Formula; Case; Method; Remark; Ir 4f7/2 core-level binding energy relative to EF (calibrated against one experimental peak) [eV]; Ir 4f7/2 CLS relative to the substrate component [eV]; Initial-state part of BE(Ir 4f7/2) − BE(substrate Ir 4f7/2) [eV]; Final-state relaxation term in BE(Ir 4f7/2) − BE(substrate Ir 4f7/2) [eV]
Ir(111), with a quarter layer of O in fcc hollows (2×2); "surface Ir atom (bonded to 9 Ir, and to S of the adsorbate; 1.2 Å below the adsorbate-free surface's top heavy atom) beside intact adsorbed COS, coverage 0.98 per nm²"; r2SCAN ΔSCF on r2SCAN+rVV10 geometries; "its lab check passed, but had no case like this; at best metastable, as a reacted form is lower"; 60.47; -0.34; -0.46; 0.12